Relaxed structures from a DFT study of Co on Mg's site in MgO (Fm-3m)

They can include metastable forms and reference structures, such as a clean host or a free molecule. Learned potentials proposed many of the starting structures, and made any amorphous part.

A periodic cell (CoMg79O80, charge -1, net moment 2 μB), relaxed in HSE06:
160
Lattice="4.2038 8.4076 -8.4076 8.4076 8.4076 4.2038 8.4076 -8.4076 4.2038" pbc="T T T"
Mg 4.204 6.334 -6.334
O 6.305 6.305 -6.306
Mg 6.276 8.408 -6.334
O 8.419 8.408 -6.295
O 8.396 2.111 -4.205
Mg 10.538 2.074 -4.204
O 2.102 4.204 -4.204
Mg 4.202 4.207 -4.206
O 6.305 4.206 -4.204
Mg 8.41 4.2 -4.206
O 10.5 4.216 -4.204
O 4.203 6.296 -4.192
Mg 6.3 6.31 -4.208
O 8.405 6.306 -4.204
Mg 10.505 6.306 -4.205
O 6.313 8.408 -4.192
Mg 8.401 8.408 -4.208
O 10.511 8.408 -4.202
O 8.405 10.509 -4.204
Mg 10.505 10.509 -4.205
O 10.5 12.599 -4.204
Mg 6.306 0 -2.102
O 8.396 0 -2.094
Mg 10.538 0 -2.131
O 2.102 2.102 -2.102
Mg 4.199 2.098 -2.096
O 6.306 2.104 -2.102
Mg 8.412 2.098 -2.108
O 10.509 2.102 -2.102
Mg 12.611 2.074 -2.131
O 14.713 2.102 -2.102
O 4.204 4.202 -2.101
Mg 6.306 4.204 -2.102
O 8.408 4.202 -2.103
Mg 10.514 4.2 -2.106
O 12.611 4.216 -2.092
Mg 14.709 4.2 -2.106
O 6.306 6.304 -2.102
Mg 8.407 6.301 -2.104
O 10.51 6.307 -2.104
Mg 12.61 6.306 -2.097
O 14.711 6.307 -2.102
Mg 16.819 6.309 -2.097
Mg 6.306 8.408 -2.102
O 8.41 8.408 -2.106
Mg 10.511 8.408 -2.102
O 12.614 8.408 -2.103
Mg 14.713 8.408 -2.103
Mg 8.407 10.514 -2.104
O 10.51 10.508 -2.104
Mg 12.61 10.509 -2.097
O 14.711 10.508 -2.102
Mg 16.819 10.506 -2.097
Mg 10.514 12.615 -2.106
O 12.611 12.599 -2.092
Mg 14.709 12.615 -2.106
O 12.611 0 -1.992
Mg 6.308 -2.106 0
O 8.408 -2.102 -0.002
Mg 10.514 -2.098 -0.004
Co 0 0 0
O 2.212 0 0
Mg 4.221 0 0.001
O 6.31 0 0.002
Mg 8.412 0 -0.006
O 10.499 0 0.011
Mg 12.61 0 0.017
Mg 2.073 2.074 0
O 4.216 2.111 0.001
Mg 6.308 2.106 0
O 8.408 2.102 -0.002
Mg 10.514 2.098 -0.004
O 12.61 2.111 0.012
Mg 14.707 2.098 -0.004
Mg 4.202 4.2 0.002
O 6.307 4.206 0
Mg 8.41 4.207 0.002
O 10.509 4.204 0
Mg 12.609 4.2 -0.002
O 14.712 4.202 0
Mg 16.817 4.207 -0.002
Mg 6.312 6.31 0.004
O 8.409 6.296 -0.012
Mg 10.505 6.309 0.004
O 12.611 6.306 0.002
Mg 14.711 6.301 0
O 16.803 6.296 -0.001
Mg 18.946 6.334 0
Mg 8.409 8.408 -0.017
O 10.52 8.408 -0.011
Mg 12.607 8.408 0.007
O 14.709 8.408 -0.002
Mg 16.798 8.408 -0.001
O 18.807 8.408 0
Mg 10.505 10.506 0.004
O 12.611 10.509 0.002
Mg 14.711 10.514 0
O 8.408 8.408 1.992
O 4.204 -4.204 2.102
Mg 6.31 -4.208 2.106
O 8.408 -4.192 2.093
Mg 10.505 -4.208 2.106
Mg 4.2 -2.098 2.097
O 6.308 -2.1 2.102
Mg 8.409 -2.102 2.098
O 10.509 -2.1 2.104
Mg 12.612 -2.106 2.104
Mg 6.306 0 2.103
O 8.405 0 2.103
Mg 10.508 0 2.102
O 12.609 0 2.106
Mg 4.2 2.098 2.097
O 6.308 2.1 2.102
Mg 8.409 2.102 2.098
O 10.509 2.1 2.104
Mg 12.612 2.106 2.104
O 14.713 2.104 2.102
O 4.204 4.204 2.102
Mg 6.31 4.208 2.106
O 8.408 4.192 2.093
Mg 10.505 4.208 2.106
O 12.611 4.206 2.103
Mg 14.713 4.204 2.102
O 16.815 4.206 2.101
O 6.306 6.305 2.102
Mg 8.408 6.334 2.131
O 10.51 6.305 2.102
Mg 12.607 6.31 2.108
O 14.713 6.304 2.102
Mg 16.82 6.31 2.096
O 18.917 6.305 2.102
Mg 10.481 8.408 2.131
O 12.623 8.408 2.094
O 8.408 -6.195 4.204
Mg 8.408 -4.187 4.204
O 10.519 -4.192 4.204
O 8.408 -2.096 4.204
Mg 10.514 -2.102 4.205
O 12.614 -2.102 4.204
Mg 8.408 0 4.204
O 10.508 0 4.202
Mg 12.618 0 4.208
O 14.706 0 4.192
O 8.408 2.096 4.204
Mg 10.514 2.102 4.205
O 12.614 2.102 4.204
Mg 14.719 2.098 4.208
O 16.816 2.111 4.192
Mg 8.408 4.187 4.204
O 10.519 4.192 4.204
Mg 12.609 4.207 4.206
O 14.714 4.202 4.204
Mg 16.817 4.2 4.206
O 8.408 6.195 4.204
Mg 10.481 6.334 4.204
O 12.623 6.296 4.205
O 12.6 0 6.295
Mg 14.743 0 6.334
O 14.713 2.102 6.306
Mg 16.815 2.074 6.334

A periodic cell (CoMg79O80, net moment 3 μB), relaxed in HSE06:
160
Lattice="4.2038 8.4076 -8.4076 8.4076 8.4076 4.2038 8.4076 -8.4076 4.2038" pbc="T T T"
Mg 4.206 6.306 -6.306
O 6.304 6.307 -6.307
Mg 6.303 8.408 -6.308
O 8.406 2.103 -4.204
Mg 10.512 2.1 -4.204
O 2.102 4.204 -4.204
Mg 4.203 4.204 -4.203
O 6.305 4.204 -4.204
Mg 8.408 4.204 -4.204
O 10.509 4.205 -4.204
O 4.204 6.305 -4.202
Mg 6.305 6.306 -4.204
O 8.407 6.306 -4.204
Mg 10.508 6.306 -4.204
O 6.306 8.408 -4.202
Mg 8.407 8.408 -4.205
O 10.509 8.408 -4.204
O 8.407 10.509 -4.204
Mg 10.508 10.509 -4.204
O 10.509 12.61 -4.204
Mg 6.306 0 -2.102
O 8.406 0 -2.102
Mg 10.51 0.002 -2.103
O 12.612 0 -2.079
O 2.1 2.1 -2.1
Mg 4.203 2.101 -2.101
O 6.306 2.102 -2.102
Mg 8.408 2.102 -2.103
O 10.511 2.101 -2.104
Mg 12.611 2.1 -2.104
O 14.712 2.1 -2.103
O 4.203 4.203 -2.101
Mg 6.306 4.204 -2.102
O 8.408 4.203 -2.102
Mg 10.51 4.204 -2.102
O 12.611 4.205 -2.101
Mg 14.713 4.204 -2.102
O 6.306 6.305 -2.102
Mg 8.407 6.304 -2.103
O 10.509 6.306 -2.102
Mg 12.611 6.306 -2.101
O 14.713 6.306 -2.102
Mg 6.306 8.408 -2.102
O 8.408 8.408 -2.103
Mg 10.51 8.408 -2.103
O 12.611 8.408 -2.102
Mg 14.712 8.408 -2.103
Mg 8.408 10.511 -2.103
O 10.509 10.509 -2.102
Mg 12.611 10.509 -2.101
O 14.713 10.509 -2.102
Mg 10.51 12.612 -2.103
O 12.611 12.61 -2.101
Mg 14.713 12.611 -2.102
Mg 6.307 -2.103 0
O 8.408 -2.102 -0.001
Mg 10.51 -2.101 0
Co 0 0 0
O 2.125 0 0
Mg 4.213 0 0.001
O 6.307 0 0
Mg 8.408 0 -0.001
O 10.509 0 0.001
Mg 12.611 0 0.009
Mg 2.101 2.101 0.002
O 4.205 2.103 0
Mg 6.307 2.103 0
O 8.408 2.102 -0.001
Mg 10.51 2.102 0
O 12.611 2.103 0.002
Mg 14.712 2.102 0
Mg 4.204 4.204 0.001
O 6.306 4.204 0
Mg 8.408 4.204 0
O 10.509 4.204 0
Mg 12.611 4.204 0
O 14.713 4.203 0
Mg 16.815 4.204 0
Mg 6.307 6.306 0
O 8.408 6.305 -0.002
Mg 10.509 6.306 0
O 12.611 6.306 0.001
Mg 14.712 6.305 0
O 16.814 6.305 0
Mg 18.918 6.306 -0.002
Mg 8.408 8.407 -0.009
O 10.51 8.407 -0.001
Mg 12.611 8.408 0.001
O 14.712 8.408 0
Mg 16.806 8.408 -0.001
O 18.894 8.408 0
Mg 10.509 10.509 0
O 12.611 10.509 0.001
Mg 14.712 10.511 0
O 4.204 -4.204 2.102
Mg 6.306 -4.204 2.102
O 8.408 -4.202 2.101
Mg 10.509 -4.204 2.103
Mg 4.204 -2.102 2.101
O 6.306 -2.102 2.102
Mg 8.408 -2.101 2.101
O 10.51 -2.102 2.102
Mg 12.611 -2.103 2.103
O 4.205 0 2.103
Mg 6.307 0 2.103
O 8.408 0 2.102
Mg 10.509 0 2.103
O 12.611 0 2.103
Mg 4.204 2.101 2.102
O 6.306 2.102 2.102
Mg 8.408 2.101 2.101
O 10.51 2.102 2.102
Mg 12.611 2.103 2.103
O 14.713 2.102 2.102
O 4.204 4.204 2.102
Mg 6.306 4.204 2.102
O 8.408 4.202 2.101
Mg 10.509 4.204 2.103
O 12.611 4.204 2.102
Mg 14.713 4.204 2.102
O 16.816 4.204 2.101
O 6.307 6.307 2.103
Mg 8.408 6.308 2.104
O 10.508 6.307 2.104
Mg 12.611 6.306 2.103
O 14.713 6.305 2.102
Mg 16.816 6.306 2.101
O 18.919 6.308 2.1
O 8.407 8.407 2.079
Mg 10.509 8.406 2.103
O 12.613 8.407 2.102
O 8.407 -6.283 4.204
Mg 8.407 -4.194 4.204
O 10.51 -4.202 4.204
O 8.408 -2.1 4.204
Mg 10.511 -2.101 4.204
O 12.612 -2.102 4.204
Mg 8.408 0 4.204
O 10.51 0 4.204
Mg 12.612 0 4.205
O 14.713 0 4.202
O 8.408 2.1 4.204
Mg 10.511 2.101 4.204
O 12.612 2.102 4.204
Mg 14.714 2.101 4.204
O 16.815 2.103 4.202
Mg 8.408 4.194 4.204
O 10.51 4.202 4.204
Mg 12.611 4.204 4.204
O 14.714 4.203 4.204
Mg 16.816 4.204 4.203
O 8.408 6.283 4.203
Mg 10.507 6.308 4.204
O 12.613 6.305 4.204
Mg 12.611 -2.101 6.306
O 12.61 0 6.305
Mg 14.716 0 6.308
Mg 12.611 2.102 6.306
O 14.715 2.1 6.307
Mg 16.813 2.101 6.306

A periodic cell (CoMg79O80, charge +2, net moment 1 μB), relaxed in HSE06:
160
Lattice="4.2038 8.4076 -8.4076 8.4076 8.4076 4.2038 8.4076 -8.4076 4.2038" pbc="T T T"
Mg 4.204 6.288 -6.289
O 6.293 6.316 -6.319
Mg 6.322 8.405 -6.291
O 8.422 2.08 -4.203
Mg 10.493 2.12 -4.204
O 2.102 4.204 -4.204
Mg 4.202 4.202 -4.201
O 6.302 4.204 -4.207
Mg 8.405 4.206 -4.206
O 10.532 4.189 -4.205
O 4.204 6.328 -4.218
Mg 6.307 6.301 -4.203
O 8.405 6.306 -4.213
Mg 10.504 6.315 -4.207
O 6.28 8.407 -4.223
Mg 8.408 8.407 -4.211
O 10.504 8.408 -4.213
O 8.405 10.509 -4.213
Mg 10.505 10.5 -4.208
O 10.532 12.626 -4.205
O 12.61 -0.001 -2.291
Mg 6.306 0 -2.102
O 8.427 0 -2.127
Mg 10.495 0 -2.086
O 2.089 2.091 -2.091
Mg 4.204 2.106 -2.104
O 6.306 2.099 -2.102
Mg 8.407 2.106 -2.1
O 10.521 2.091 -2.114
Mg 12.609 2.12 -2.085
O 14.699 2.089 -2.117
O 4.201 4.204 -2.098
Mg 6.306 4.204 -2.102
O 8.41 4.204 -2.105
Mg 10.506 4.207 -2.101
O 12.61 4.189 -2.125
Mg 14.714 4.207 -2.1
O 6.306 6.309 -2.102
Mg 8.407 6.3 -2.114
O 10.506 6.306 -2.104
Mg 12.608 6.315 -2.097
O 14.711 6.306 -2.098
Mg 16.813 6.303 -2.101
Mg 6.306 8.408 -2.102
O 8.402 8.408 -2.121
Mg 10.511 8.408 -2.114
O 12.602 8.408 -2.096
Mg 14.701 8.408 -2.103
O 16.831 8.408 -2.074
Mg 8.407 10.515 -2.114
O 10.506 10.509 -2.104
Mg 12.608 10.5 -2.097
O 14.711 10.509 -2.098
Mg 16.812 10.513 -2.102
Mg 10.507 12.608 -2.101
O 12.61 12.626 -2.124
Mg 14.714 12.608 -2.099
Mg 8.408 8.408 -0.079
Mg 6.317 -2.108 -0.001
O 8.416 -2.102 -0.002
Mg 10.509 -2.105 0.003
Co 0 0 0
O 1.913 -0.001 -0.001
Mg 4.283 0 -0.001
O 6.325 0 -0.005
Mg 8.414 0 0
O 10.537 0 -0.016
Mg 2.119 2.12 -0.002
O 4.189 2.08 -0.001
Mg 6.317 2.108 -0.001
O 8.416 2.102 -0.002
Mg 10.509 2.105 0.003
O 12.612 2.079 -0.015
Mg 14.714 2.105 0
Mg 4.207 4.206 0.002
O 6.31 4.204 0.004
Mg 8.41 4.202 -0.003
O 10.509 4.204 0
Mg 12.609 4.206 0.003
O 14.709 4.203 -0.004
Mg 16.812 4.202 -0.002
Mg 6.305 6.302 0
O 8.407 6.328 0.015
Mg 10.51 6.303 -0.003
O 12.603 6.306 0.002
Mg 14.702 6.3 0.001
O 16.83 6.328 0
Mg 18.9 6.287 0.002
O 10.482 8.408 0.016
Mg 12.605 8.408 0
O 14.694 8.408 0.005
Mg 16.736 8.408 0.001
O 19.106 8.409 0.001
Mg 10.51 10.512 -0.003
O 12.603 10.509 0.002
Mg 14.702 10.515 0.001
Mg 12.611 -0.001 0.079
O 4.204 -4.204 2.102
Mg 6.305 -4.2 2.099
O 8.409 -4.218 2.124
Mg 10.512 -4.2 2.101
Mg 4.207 -2.105 2.102
O 6.308 -2.102 2.098
Mg 8.411 -2.092 2.097
O 10.513 -2.102 2.104
Mg 12.612 -2.107 2.114
O 4.188 0 2.074
Mg 6.318 0 2.103
O 8.417 0 2.096
Mg 10.508 0 2.114
O 12.617 0 2.121
Mg 4.206 2.104 2.101
O 6.308 2.102 2.098
Mg 8.411 2.092 2.097
O 10.513 2.102 2.104
Mg 12.612 2.107 2.114
O 14.713 2.099 2.102
O 4.204 4.204 2.102
Mg 6.305 4.201 2.1
O 8.409 4.219 2.125
Mg 10.513 4.2 2.101
O 12.609 4.204 2.105
Mg 14.713 4.204 2.102
O 16.818 4.204 2.098
O 6.32 6.318 2.117
Mg 8.41 6.287 2.085
O 10.498 6.317 2.114
Mg 12.612 6.302 2.1
O 14.713 6.309 2.102
Mg 16.815 6.302 2.104
O 18.93 6.317 2.091
Mg 10.524 8.408 2.086
O 12.592 8.408 2.127
O 8.409 8.409 2.291
O 8.406 -6.493 4.203
O 10.487 -4.219 4.205
Mg 8.407 -4.123 4.203
O 8.408 -2.088 4.204
Mg 10.514 -2.092 4.208
O 12.614 -2.102 4.213
Mg 8.408 0 4.204
O 10.515 0 4.213
Mg 12.611 0 4.211
O 14.739 0 4.223
O 8.408 2.088 4.204
Mg 10.514 2.092 4.207
O 12.614 2.102 4.213
Mg 14.712 2.106 4.203
O 16.815 2.08 4.218
Mg 8.408 4.123 4.204
O 10.487 4.218 4.205
Mg 12.614 4.202 4.206
O 14.717 4.204 4.207
Mg 16.817 4.206 4.201
Mg 10.526 6.288 4.204
O 12.597 6.327 4.203
O 8.409 6.493 4.205
Mg 14.697 0.003 6.291
O 14.726 2.092 6.319
Mg 16.815 2.12 6.289

A periodic cell (CoMg79O80, charge +1), relaxed in HSE06:
160
Lattice="4.2038 8.4076 -8.4076 8.4076 8.4076 4.2038 8.4076 -8.4076 4.2038" pbc="T T T"
Mg 4.204 6.305 -6.307
O 6.3 6.311 -6.313
Mg 6.306 8.408 -6.308
O 8.42 2.087 -4.204
Mg 10.51 2.102 -4.205
O 2.102 4.204 -4.205
Mg 4.203 4.205 -4.205
O 6.305 4.203 -4.206
Mg 8.409 4.203 -4.206
O 10.525 4.192 -4.205
O 4.205 6.32 -4.216
Mg 6.307 6.304 -4.207
O 8.408 6.305 -4.209
Mg 10.508 6.31 -4.207
O 6.291 8.407 -4.219
Mg 8.406 8.408 -4.211
O 10.507 8.408 -4.21
O 8.408 10.51 -4.21
Mg 10.508 10.506 -4.207
O 10.525 12.623 -4.205
O 12.612 0 -2.229
Mg 6.306 0 -2.103
O 8.422 0 -2.118
Mg 10.511 0 -2.103
O 2.096 2.096 -2.097
Mg 4.203 2.104 -2.104
O 6.306 2.1 -2.103
Mg 8.41 2.104 -2.102
O 10.516 2.096 -2.109
Mg 12.612 2.102 -2.103
O 14.708 2.096 -2.109
O 4.203 4.204 -2.102
Mg 6.306 4.204 -2.103
O 8.41 4.204 -2.104
Mg 10.509 4.204 -2.102
O 12.611 4.192 -2.118
Mg 14.714 4.204 -2.102
O 6.306 6.308 -2.103
Mg 8.407 6.304 -2.108
O 10.508 6.305 -2.103
Mg 12.61 6.31 -2.101
O 14.713 6.305 -2.101
Mg 6.306 8.408 -2.103
O 8.404 8.408 -2.111
Mg 10.509 8.408 -2.109
O 12.606 8.408 -2.099
Mg 14.708 8.408 -2.102
O 16.828 8.408 -2.085
Mg 8.407 10.512 -2.108
O 10.508 10.51 -2.103
Mg 12.61 10.506 -2.101
O 14.713 10.51 -2.101
Mg 10.509 12.612 -2.102
O 12.611 12.623 -2.118
Mg 14.714 12.612 -2.102
Mg 6.311 -2.104 -0.002
O 8.413 -2.102 -0.001
Mg 10.511 -2.103 -0.001
Co 0 0 -0.001
O 1.976 0 -0.001
Mg 4.239 0 -0.002
O 6.315 0 -0.005
Mg 8.414 0 -0.003
O 10.528 0 -0.013
Mg 12.613 0 0.033
Mg 2.102 2.102 -0.001
O 4.193 2.087 -0.002
Mg 6.312 2.104 -0.002
O 8.413 2.102 -0.002
Mg 10.511 2.103 -0.001
O 12.613 2.087 -0.012
Mg 14.715 2.104 -0.003
Mg 4.204 4.203 0
O 6.307 4.203 0.001
Mg 8.409 4.205 0
O 10.51 4.204 -0.001
Mg 12.611 4.203 -0.002
O 14.712 4.204 -0.003
Mg 16.816 4.205 -0.002
Mg 6.305 6.304 0.001
O 8.407 6.321 0.011
Mg 10.509 6.305 -0.001
O 12.607 6.306 0
Mg 14.709 6.304 0
O 16.827 6.32 0
Mg 18.918 6.305 -0.001
Mg 8.407 8.408 -0.036
O 10.492 8.408 0.011
Mg 12.606 8.408 0.001
O 14.705 8.408 0.002
Mg 16.781 8.408 0
O 19.043 8.408 -0.001
Mg 10.509 10.511 0
O 12.607 10.51 0
Mg 14.709 10.512 0
O 4.204 -4.204 2.101
Mg 6.306 -4.204 2.1
O 8.409 -4.216 2.116
Mg 10.511 -4.204 2.101
Mg 4.204 -2.103 2.1
O 6.307 -2.102 2.099
Mg 8.41 -2.098 2.099
O 10.512 -2.102 2.101
Mg 12.612 -2.104 2.106
O 4.192 0 2.083
Mg 6.312 0 2.1
O 8.414 0 2.097
Mg 10.511 0 2.106
O 12.615 0 2.109
Mg 4.204 2.103 2.1
O 6.307 2.102 2.099
Mg 8.41 2.098 2.099
O 10.512 2.102 2.101
Mg 12.613 2.104 2.106
O 14.714 2.1 2.101
O 4.204 4.204 2.101
Mg 6.306 4.204 2.1
O 8.409 4.215 2.116
Mg 10.511 4.204 2.1
O 12.61 4.203 2.102
Mg 14.714 4.204 2.101
O 16.817 4.203 2.1
O 6.312 6.311 2.107
Mg 8.408 6.305 2.101
O 10.503 6.311 2.107
Mg 12.61 6.304 2.1
O 14.714 6.308 2.101
Mg 16.818 6.304 2.102
O 18.924 6.311 2.095
Mg 10.509 8.408 2.101
O 12.598 8.408 2.116
O 8.408 8.407 2.227
O 8.408 -6.432 4.203
Mg 8.408 -4.168 4.203
O 10.495 -4.216 4.203
O 8.408 -2.097 4.203
Mg 10.512 -2.098 4.205
O 12.612 -2.102 4.207
Mg 8.408 0 4.203
O 10.513 0 4.208
Mg 12.614 0 4.208
O 14.729 0 4.217
O 8.408 2.097 4.203
Mg 10.512 2.098 4.205
O 12.612 2.102 4.207
Mg 14.713 2.104 4.205
O 16.815 2.087 4.214
Mg 8.408 4.169 4.203
O 10.495 4.215 4.203
Mg 12.611 4.205 4.204
O 14.715 4.204 4.204
Mg 16.817 4.203 4.204
Mg 10.51 6.305 4.203
O 12.6 6.321 4.202
O 8.408 6.431 4.203
Mg 12.612 -2.103 6.305
Mg 14.714 0 6.306
Mg 12.612 2.103 6.305
O 14.72 2.096 6.311
Mg 16.816 2.102 6.305

A periodic cell (CoMg79O80, charge +1), relaxed in HSE06:
160
Lattice="4.2038 8.4076 -8.4076 8.4076 8.4076 4.2038 8.4076 -8.4076 4.2038" pbc="T T T"
Mg 4.206 6.275 -6.316
O 6.298 6.308 -6.316
Mg 6.308 8.408 -6.305
O 8.425 2.087 -4.203
Mg 10.519 2.133 -4.205
O 2.102 4.204 -4.205
Mg 4.204 4.2 -4.204
O 6.306 4.202 -4.205
Mg 8.408 4.208 -4.206
O 10.51 4.214 -4.205
O 4.206 6.321 -4.222
Mg 6.305 6.303 -4.209
O 8.402 6.311 -4.211
Mg 10.506 6.313 -4.207
O 6.286 8.408 -4.223
Mg 8.404 8.408 -4.211
O 10.504 8.408 -4.211
O 8.402 10.505 -4.211
Mg 10.506 10.502 -4.207
O 10.51 12.601 -4.205
O 12.612 0.001 -2.249
Mg 6.306 0 -2.103
O 8.426 0 -2.123
Mg 10.506 0.001 -2.099
O 2.093 2.1 -2.094
Mg 4.2 2.105 -2.102
O 6.306 2.099 -2.103
Mg 8.412 2.106 -2.104
O 10.519 2.1 -2.111
Mg 12.613 2.133 -2.112
O 14.705 2.1 -2.112
O 4.204 4.206 -2.103
Mg 6.306 4.204 -2.103
O 8.408 4.206 -2.103
Mg 10.508 4.214 -2.101
O 12.612 4.214 -2.103
Mg 14.715 4.214 -2.101
O 6.306 6.309 -2.103
Mg 8.406 6.305 -2.108
O 10.504 6.311 -2.1
Mg 12.609 6.313 -2.099
O 14.717 6.311 -2.097
Mg 6.306 8.408 -2.103
O 8.402 8.408 -2.111
Mg 10.508 8.408 -2.108
O 12.605 8.408 -2.097
Mg 14.709 8.408 -2.101
O 16.833 8.408 -2.08
Mg 8.406 10.511 -2.108
O 10.504 10.504 -2.1
Mg 12.609 10.502 -2.099
O 14.717 10.504 -2.097
Mg 10.508 12.602 -2.101
O 12.612 12.601 -2.103
Mg 14.716 12.602 -2.101
Mg 6.311 -2.103 -0.003
O 8.414 -2.097 -0.007
Mg 10.513 -2.104 -0.005
Co 0.001 0 -0.001
O 1.957 0 -0.002
Mg 4.244 0 -0.002
O 6.314 0 -0.007
Mg 8.414 0 -0.004
O 10.533 0 -0.018
Mg 12.613 0 0.039
Mg 2.093 2.133 0
O 4.187 2.087 -0.003
Mg 6.311 2.103 -0.003
O 8.414 2.097 -0.007
Mg 10.513 2.104 -0.004
O 12.614 2.087 -0.018
Mg 14.713 2.105 -0.005
Mg 4.205 4.208 0
O 6.306 4.202 -0.001
Mg 8.409 4.2 -0.001
O 10.51 4.204 -0.001
Mg 12.611 4.208 -0.001
O 14.714 4.206 -0.001
Mg 16.815 4.2 -0.002
Mg 6.307 6.303 0.003
O 8.406 6.321 0.016
Mg 10.507 6.304 0.002
O 12.606 6.311 0.005
Mg 14.709 6.305 0.001
O 16.833 6.321 0.001
Mg 18.927 6.275 -0.002
Mg 8.407 8.408 -0.041
O 10.487 8.408 0.016
Mg 12.606 8.408 0.002
O 14.706 8.408 0.005
Mg 16.776 8.408 0
O 19.063 8.408 0
Mg 10.507 10.511 0.003
O 12.606 10.505 0.005
Mg 14.709 10.511 0.001
O 4.204 -4.204 2.101
Mg 6.304 -4.194 2.099
O 8.408 -4.193 2.101
Mg 10.512 -4.194 2.099
Mg 4.201 -2.103 2.098
O 6.303 -2.096 2.095
Mg 8.411 -2.094 2.097
O 10.516 -2.096 2.098
Mg 12.614 -2.103 2.106
O 4.187 0 2.078
Mg 6.311 0 2.099
O 8.415 0 2.095
Mg 10.512 0 2.106
O 12.618 0 2.109
Mg 4.201 2.104 2.098
O 6.303 2.096 2.095
Mg 8.411 2.095 2.097
O 10.516 2.096 2.098
Mg 12.614 2.103 2.106
O 14.714 2.099 2.101
O 4.204 4.204 2.101
Mg 6.305 4.194 2.099
O 8.408 4.194 2.101
Mg 10.512 4.194 2.099
O 12.612 4.202 2.101
Mg 14.714 4.204 2.101
O 16.816 4.202 2.101
O 6.315 6.308 2.11
Mg 8.407 6.275 2.11
O 10.501 6.307 2.109
Mg 12.608 6.302 2.102
O 14.714 6.309 2.101
Mg 16.82 6.302 2.1
O 18.927 6.308 2.092
Mg 10.514 8.407 2.097
O 12.594 8.408 2.121
O 8.408 8.407 2.247
O 8.408 -6.278 4.203
Mg 8.408 -4.17 4.203
O 10.51 -4.193 4.203
O 8.408 -2.092 4.203
Mg 10.514 -2.094 4.205
O 12.618 -2.097 4.209
Mg 8.408 0 4.203
O 10.516 0 4.209
Mg 12.616 0 4.209
O 14.734 0 4.22
O 8.408 2.093 4.203
Mg 10.514 2.095 4.205
O 12.618 2.097 4.209
Mg 14.715 2.105 4.207
O 16.814 2.087 4.22
Mg 8.408 4.17 4.203
O 10.51 4.194 4.203
Mg 12.612 4.2 4.204
O 14.714 4.206 4.203
Mg 16.816 4.208 4.202
O 8.408 6.278 4.202
Mg 10.501 6.275 4.203
O 12.595 6.321 4.201
Mg 12.615 -2.103 6.307
Mg 14.712 0 6.303
Mg 12.615 2.104 6.307
O 14.722 2.1 6.314
Mg 16.814 2.133 6.314
